Within PBEsol, a (110)-oriented Pd4Cu5 surface in I4/mmm, no. 139 (11.3 Å film) is found to have a vacuum work function of 4.93 eV.

Within PBEsol, a (100)-oriented Ag2GaAl6 surface in C2/m, no. 12 (16.9 Å film) is found to have a vacuum work function of 4.10 eV.

A (110) thin film of NiAlP (about 12 Å thick (on the ordered crystal's own axes), with In for the outermost Al) was studied in HSE06, where its vacuum work function equals 4.21 eV.

Within HSE06, a (100)-oriented Rh2CoSe6 surface in C2/m, no. 12 (9.1 Å film) is found to have a vacuum work function of 5.15 eV.

A (001) thin film of TiTa2Ge6 (about 14 Å thick ({0001} on the underlying hexagonal axes)) was studied in HSE06, where its vacuum work function equals 4.28 eV.

a (001)-oriented Ti2Al surface in Pnma, no. 62 (12.6 Å film) was studied in HSE06, where its vacuum work function equals 3.75 eV.

Within PBEsol, the (001) surface of LaIr4Ge6 in I-42m (4.5 Å film) is found to have a vacuum work function of 4.82 eV.

a (11-20)-oriented MgCuS2 surface in P3m1, no. 156 (3.8 Å film) was studied in MGGAC, where its vacuum work function equals 5.79 eV.

Within HSE06, a (110) film of PtZnIn (about 11 Å thick) is found to have a vacuum work function of 4.28 eV.

a (0001)-oriented Ag6Al surface in R-3, no. 148 (7.0 Å film) was studied in r²SCAN+SOC, where its vacuum work function equals 4.59 eV.

The (100) surface of CaZrP in P4/nmm (10.3 Å film) was studied in MGGAC, where its vacuum work function equals 3.62 eV.

a (11-20)-oriented Mo2CoNi2Si4 surface in P-3m1, no. 164 (5.6 Å film) was studied in PBEsol, where its vacuum work function equals 4.44 eV.

Within LDA, a (110) film of Ru2Rh2NiAl5 (about 8 Å thick, with Ir for the outermost Ru) is found to have a vacuum work function of 4.95 eV.

a (100)-oriented V4FeGe3 surface in I4/mcm, no. 140 (9.4 Å film) was studied in r2SCAN (remark: doubtful), where its vacuum work function equals 4.53 eV.

a (100)-oriented Rh2Pt surface in I4/mmm, no. 139 (5.4 Å film) was studied in PBEsol, where its vacuum work function equals 5.03 eV.

The (001) surface of SrMgGe3 in Cmcm (6.1 Å film) was studied in TASK, where its vacuum work function equals 3.71 eV.

Within r²SCAN+D4+SOC, a (001)-oriented Bi5Se8 surface in F-43m, no. 216 (6.0 Å film) is found to have a vacuum work function of 5.20 eV.

Within optPBE-vdW, a (010)-oriented Zr5NbC6 surface in C2/m, no. 12 (9.8 Å film) is found to have a vacuum work function of 3.39 eV.

Within LDA, the (101) surface of VPt3Zn2 in P4/mmm (10.7 Å film) is found to have a vacuum work function of 4.75 eV.

a (110)-oriented Sc4ZrRu5 surface in P4/mmm, no. 123 (9.0 Å film) was studied in PBEsol, where its vacuum work function equals 4.12 eV.

Within HSEsol, the (10-10) surface of SrMgAl4 in P6/mmm (16.1 Å film) is found to have a vacuum work function of 4.05 eV.

a (10-10)-oriented PdF3 surface in P321, no. 150 (10.9 Å film) was studied in PBEsol, where its vacuum work function equals 7.97 eV.

Within TM, a (11-20)-oriented SrRu2O6 surface in P-31m, no. 162 (10.5 Å film) is found to have a vacuum work function of 4.97 eV.

The (111) surface of Mg2Sc6O in Fm-3m (15.6 Å film) was studied in PBEsol, where its vacuum work function equals 3.87 eV.

a (110)-oriented IrGe2 surface in Fm-3m, no. 225 (4.2 Å film) was studied in r²SCAN+SOC, where its vacuum work function equals 4.78 eV.

A (110) thin film of CaScAu4 (about 10 Å thick, with Pd for the outermost Au) was studied in HISS, where its vacuum work function equals 3.27 eV.

a (100)-oriented La4Sn2O surface in I4/mmm, no. 139 (7.2 Å film) was studied in r²SCAN+D3(BJ)-ATM, where its vacuum work function equals 2.90 eV.

A (110) thin film of Ti2TaBi (about 12 Å thick, with Sb for the outermost Bi) was studied in SOGGA, where its vacuum work function equals 4.24 eV.

Within HSE06, the (100) surface of RhPd2Cu5 in I4/mmm (9.5 Å film) is found to have a vacuum work function of 4.81 eV.

a (110)-oriented BaNiSb surface in P2_13, no. 198 (9.7 Å film) was studied in PBEsol, where its vacuum work function equals 2.54 eV.

Within r2SCAN, a (110)-oriented Hf2MnIn surface in P4/mmm, no. 123 (8.9 Å film) is found to have a vacuum work function of 4.45 eV.

Within HSE03, a (100)-oriented BaMg3Ga2 surface in C2/m, no. 12 (7.7 Å film) is found to have a vacuum work function of 3.15 eV.